Simulation summary

At the r2SCAN level, CuAgFr2F6 in I4/mmm shows a net magnetic moment μ of 0.00 μB/atom.

At the r2SCAN level, Zr9Co7In14 in Fm-3m shows a net magnetic moment μ of 0.09 μB/atom.

According to r2SCAN, Cu6MgO8 in Fm-3m has a net magnetic moment μ of 0.13 μB/atom.

According to r2SCAN+rVV10, TiCoCsSe3 in P2_1/m has a net magnetic moment μ of 0.00 μB/atom.

At the r2SCAN level, RuAc2O6H in P2_1/c shows a net magnetic moment μ of 0.00 μB/atom.

According to r2SCAN, CoNiCuSe4 in Imma has a net magnetic moment μ of 0.04 μB/atom.

At the r2SCAN+U level, InFeAc2O6 in C2/m shows a net magnetic moment μ of 0.00 μB/atom.

At the r2SCAN level, Ni6GeS2 in I4mm shows a net magnetic moment μ of 0.02 μB/atom.

At the r2SCAN level, Bi2Ga2Sc5 in Cmce shows a net magnetic moment μ of 0.10 μB/atom.

According to r2SCAN+rVV10, C12H8CuN4S2 in C2/c has a net magnetic moment μ of 0.04 μB/atom.

At the r2SCAN level, IrNiCa in Imma shows a net magnetic moment μ of 0.07 μB/atom.

At the r2SCAN level, CuCo2Zr in P4/mmm shows a net magnetic moment μ of 0.20 μB/atom.